First-principles data

Within r2SCAN, Ag4 La3 Si2 (31-3) (space group C2/m) (Ag4 La3 Si2-terminated, with Ag4 La3 Si2 beneath) is found to have a tensile surface stress averaged over directions of 0.6 N/m.

Within r2SCAN, C14 Laves phase TbTc2 (10-10) (Tb2Tc-terminated, with 2 Tc beneath) is found to have a tensile surface stress averaged over directions of 2.7 N/m.

Within r2SCAN, the (114) surface of Ti4NiIr3 (space group I4/mmm) (ending in Ti4NiIr3 over Ti4NiIr3) is found to have a tensile surface stress averaged over directions of 3.0 N/m.

O6 Ta2 Ti1 (010) (space group P-1) (Ta-terminated, with Ti2O6 beneath) was studied in r2SCAN, where its tensile surface stress averaged over directions equals 1.1 N/m.